Ru₂O₅ [#15], P incorporated on the O sublattice (site 2 of 3), 1 in 20 by BLYP → DOS near EF (about ±0.4 eV) 0.638 states/eV per atom
HgCu₂GeSe₂Te₂ [#5], In incorporated on the Hg sublattice, 1 in 4 by r2SCAN+SOC → DOS near EF (about ±0.4 eV) 0.180 states/eV per atom
TaAg2Pt2 [Cm] by optB86b-vdW → DOS near EF (about ±0.4 eV) 0.376 states/eV per atom
SnPd₂Ca [#194], Zn incorporated on the Sn sublattice, 1 in 8 by DFT-r2SCAN → DOS near EF (about ±0.4 eV) 0.459 states/eV per atom
RhNb₇ [#166], neutral interstitial H atom, 32-atom cell by HSEsol → DOS near EF (about ±0.4 eV) 0.654 states/eV per atom
CuCo₈Sc₃ [#8] by DFT-PBEsol → DOS near EF (about ±0.4 eV) 1.211 states/eV per atom, spin polarisation near the Fermi level -47.05 %, highest spin magnetic moment among all atomic sites 1.236 Bohr magnetons
Cr₃Ti₂Hf₂N₇ [#160], C incorporated on the N sublattice (site 6 of 7), 14.3% C by DFT-r2SCAN (remark: doubtful) → DOS near EF (about ±0.4 eV) 0.260 states/eV per atom, spin polarisation near the Fermi level -35.43 %, total magnetic moment per cell 6.243 Bohr magnetons, highest spin magnetic moment among all atomic sites 2.327 Bohr magnetons
SnHfS₂Te₂ [#164] by DFT-r2SCAN (remark: doubtful) → DOS near EF (about ±0.4 eV) 0.181 states/eV per atom
Sc₄Mg₃Se₈ [#12], Sn incorporated on the Mg sublattice (site 1 of 2), 1 in 6 by DFT-PBEsol → DOS near EF (about ±0.4 eV) 0.327 states/eV per atom
ZnAgPd₂ [#225] by r2SCAN+SOC → DOS near EF (about ±0.4 eV) 0.221 states/eV per atom
In₇As₅Sb₂ [#12] by DFT-r2SCAN → DOS near EF (about ±0.4 eV) 0.497 states/eV per atom
Ba3Ta2O7 [I4/mmm], neutral Ta vacancy, 24-atom cell by DFT-r2SCAN → DOS near EF (about ±0.4 eV) 0.351 states/eV per atom